Zn substituting for Rh at the Σ3 (112)[1-10] symmetric tilt grain boundary in CsCl-type RhAl, most stable site, one solute atom per 0.87 nm²
functional: DFT (r2SCAN)
shortest Zn-Rh distance from the solute: 2.56 angstrom
shortest Zn-Al distance from the solute: 2.63 angstrom
Bader charge of the zinc solute: -0.30 e
Zn solute Voronoi volume: 14.2 Å^3